At the r²SCAN+rVV10 level, CoFe5Pd4 (Pmmm) shows a density of states within about 0.4 eV of the Fermi energy of 0.724 states/eV per atom, a degree of spin polarisation around EF of -65.87 % and a maximum local spin moment of 3.318 Bohr magnetons.
According to hybrid DFT (HSE06), the neutral point defect Sb_Ge in Ge2SbSr5 (Fmmm) (32 atoms per supercell) has a density of states within about 0.4 eV of the Fermi energy of 0.279 states/eV per atom.
According to TM, AuGa3Sc2 (P3m1) has a density of states within about 0.4 eV of the Fermi energy of 0.318 states/eV per atom.
At the SG4 level, B substituting for C in HfNb3CN2 (C2) (1 in 5) shows a density of states within about 0.4 eV of the Fermi energy of 0.403 states/eV per atom.